Simulation summary

According to LAK on r2SCAN geometries, an O atom (bonded to 3 Ga at 1.79 to 1.99 Å) in non-crystalline Ga-Zn oxide of metal composition Ga:Zn = 5:1 (quenched structure 7, no defects) (remark: such values missed their lab check; a learned potential made the glass) has an oxygen-17 quadrupolar coupling C_Q of 4.91 MHz. According to LAK on r2SCAN geometries, an O atom (bonded to 1 Ga and 2 Zn; 1.76 Å from the defect) at an O vacancy (charge +2; the missing O was bonded to 2 Ga and 1 Zn; nearest metals Zn at 2.0 Å, Ga at 2.2 Å, Ga at 2.9 Å, Zn at 3.3 Å and Ga at 3.5 Å) in amorphous Ga-Zn oxide (Ga:Zn = 1:1) (remark: such values missed their lab check; a learned potential made the glass) has an oxygen-17 quadrupolar coupling C_Q of 5.70 MHz. At the LAK on r2SCAN geometries level, an O atom (bonded to 3 In and 1 Zn; 3.90 Å from the defect) at interstitial H (charge +1; as a hydroxyl; nearest metals Zn at 2.4 Å, Zn at 2.4 Å, Zn at 2.5 Å, Zn at 2.6 Å and In at 2.8 Å) in amorphous In-Zn oxide (In:Zn = 1:2) (remark: such values missed their lab check; a learned potential made the glass) shows an oxygen-17 quadrupolar coupling C_Q of -1.72 MHz. According to r2SCAN meta-GGA, an O atom (bonded to 4 In; 3.37 Å from the defect) at an O vacancy holding one H (charge +1; as H on metal; the missing O was bonded to 3 In and 1 Ga; nearest metals In at 2.2 Å, In at 2.2 Å, In at 2.2 Å, Ga at 2.3 Å and Ga at 4.0 Å) in non-crystalline In-Ga oxide of metal composition In:Ga = 2:1 (remark: such values missed their lab check; a learned potential made the glass) has an oxygen-17 quadrupolar coupling C_Q of -1.70 MHz and an EFG asymmetry parameter η of 0.69. At the r2SCAN meta-GGA level, an O atom (bonded to 1 In, 1 Ga and 2 Zn; 2.66 Å from the defect) at an O vacancy holding one H (charge -1; as H on metal; the missing O was bonded to 2 In and 1 Ga; nearest metals In at 1.9 Å, Ga at 1.9 Å, In at 2.4 Å, Zn at 2.6 Å and Zn at 3.3 Å) in amorphous In-Ga-Zn oxide (In:Ga:Zn = 2:1:3) (remark: such values missed their lab check; a learned potential made the glass; it may ionize in a larger cell; metals trap two of the electrons, and in HSE06 such forms are almost never as stable as charge +1) shows an oxygen-17 quadrupolar coupling C_Q of 2.25 MHz and an EFG asymmetry parameter η of 0.64. According to LAK on r2SCAN geometries, an O atom (bonded to 2 In and 1 Ga at 1.76 to 2.15 Å) in amorphous In-Ga oxide (In:Ga = 1:2) (defect-free, quenched sample 4) (remark: such values missed their lab check; a learned potential made the glass) has an oxygen-17 quadrupolar coupling C_Q of 4.42 MHz. At the LAK on r2SCAN geometries level, an O atom (bonded to 2 Ga and 1 Zn; 2.93 Å from the defect) at an O vacancy holding one H (charge -1; as H on metal; the missing O was bonded to 2 Ga and 1 Zn; nearest metals Ga at 1.5 Å, Ga at 1.6 Å, Zn at 2.0 Å, Ga at 3.5 Å and Zn at 3.5 Å) in amorphous InGaZnO_x (In/Ga/Zn molar ratio 1/3/2) (remark: such values missed their lab check; a learned potential made the glass; metals trap two of the electrons, and in HSE06 such forms are almost never as stable as charge +1) shows an oxygen-17 quadrupolar coupling C_Q of 4.87 MHz. According to r2SCAN meta-GGA, an O atom (bonded to 2 In and 1 Zn; to 2 In and 2 Zn without the defect; 2.32 Å from the defect) at an O vacancy with one H 4.0 Å away (charge -1; as H on metal; the missing O was bonded to 2 In and 1 Ga; the metals nearest to the vacant site are Zn at 1.7 Å, In at 2.0 Å, In at 2.5 Å, Zn at 3.0 Å and Ga at 3.5 Å) in amorphous phase of InGaZnO<sub>4</sub> (270 K/ps quench) (remark: such values missed their lab check; a learned potential made the glass; it may ionize in a larger cell; metals trap two of the electrons, and in HSE06 such forms are almost never as stable as charge +1) has an oxygen-17 quadrupolar coupling C_Q of 6.24 MHz and an EFG asymmetry parameter η of 0.29. According to LAK on r2SCAN geometries, an O atom (bonded to 2 Ga and 1 Zn at 1.85 to 1.89 Å) in amorphous InGaZnO_x (In/Ga/Zn molar ratio 1/1/2) (quenched structure 8, no defects) (remark: such values missed their lab check; a learned potential made the glass) has an oxygen-17 quadrupolar coupling C_Q of 4.98 MHz. According to HSE06 on r2SCAN geometries, an O atom (bonded to 4 In; 3.61 Å from the defect) at interstitial H (charge -1; as H on metal; nearest metals In at 1.9 Å, In at 1.9 Å, Zn at 2.3 Å, In at 2.7 Å and Ga at 3.3 Å) in amorphous InGaZnO_x (In/Ga/Zn molar ratio 3/2/1) (remark: such values missed their lab check; a learned potential made the glass; usually not the lowest form at this charge) has an oxygen-17 quadrupolar coupling C_Q of 1.12 MHz. According to r2SCAN meta-GGA, an O atom (bonded to 1 Ga and 2 Zn; 2.69 Å from the defect) at an O vacancy (charge 0; the missing O was bonded to 2 Ga and 1 Zn; nearest metals Ga at 1.3 Å, Ga at 1.5 Å, Zn at 2.6 Å, Zn at 3.1 Å and Zn at 3.1 Å) in non-crystalline Ga-Zn oxide of metal composition Ga:Zn = 1:5 (remark: such values missed their lab check; a learned potential made the glass) has an oxygen-17 quadrupolar coupling C_Q of 4.83 MHz and an EFG asymmetry parameter η of 0.12. According to r2SCAN with semicore states, an O atom (bonded to 2 In and 1 Ga at 1.85 to 2.36 Å) in amorphous In-Ga oxide (In:Ga = 1:5) (defect-free, quenched sample 8) (remark: such values missed their lab check; a learned potential made the glass) has an oxygen-17 quadrupolar coupling C_Q of 4.70 MHz. According to HSE06 on r2SCAN geometries, an O atom (neighbours Ga at 1.82 Å (which has 4 O), Zn at 1.93 Å (4 O), Zn at 2.10 Å (5 O); 2.74 Å from the defect) at interstitial H (charge -1; as H on metal; nearest metals Zn at 1.6 Å, Zn at 1.7 Å, Zn at 2.9 Å, Zn at 3.1 Å and Ga at 3.2 Å) in non-crystalline Ga-Zn oxide of metal composition Ga:Zn = 1:2 (remark: such values missed their lab check; a learned potential made the glass; usually not the lowest form at this charge) has an oxygen-17 quadrupolar coupling C_Q of 4.88 MHz and an EFG asymmetry parameter η of 0.37. At the HSE06 on r2SCAN geometries level, an O atom (bonded to 3 Ga and 1 Zn; 2.93 Å from the defect) at an O vacancy holding one H (charge +1; as H on metal; the missing O was bonded to 1 In and 2 Ga; nearest metals Ga at 1.8 Å, In at 2.3 Å, Zn at 2.8 Å, Zn at 2.8 Å and Zn at 3.1 Å) in amorphous In-Ga-Zn oxide (In:Ga:Zn = 1:2:1) (remark: such values missed their lab check; a learned potential made the glass) shows an oxygen-17 quadrupolar coupling C_Q of -2.29 MHz. At the HSE06 on r2SCAN geometries level, an O atom (bonded to 2 In and 1 Zn; 3.35 Å from the defect) at interstitial H (charge -1; as a hydroxyl; nearest metals In at 2.4 Å, In at 2.5 Å, Zn at 2.6 Å, In at 2.7 Å and In at 2.8 Å) in amorphous In-Zn oxide (In:Zn = 2:1) (remark: such values missed their lab check; a learned potential made the glass; it may ionize in a larger cell; metals trap two of the electrons, and in HSE06 such forms are almost never as stable as charge +1; includes a lasting rearrangement of the glass; the sign means little, as η is near 1) shows an oxygen-17 quadrupolar coupling C_Q of -4.38 MHz. According to HSE06 on r2SCAN geometries, an O atom (of a hydroxyl; neighbours Ga at 1.88 Å (which has 5 O), In at 2.16 Å (6 O), In at 2.63 Å (6 O); H at 0.991 Å; 0.99 Å from the defect) at interstitial H (charge -1; as a hydroxyl; nearest metals Ga at 2.3 Å, Ga at 2.4 Å, In at 2.8 Å, In at 3.0 Å and In at 3.1 Å) in non-crystalline In-Ga oxide of metal composition In:Ga = 3:1 (remark: such values missed their lab check; a learned potential made the glass; it may ionize in a larger cell; metals trap two of the electrons, and in HSE06 such forms are almost never as stable as charge +1; the sign means little, as η is near 1) has an oxygen-17 quadrupolar coupling C_Q of 5.70 MHz and an EFG asymmetry parameter η of 0.76.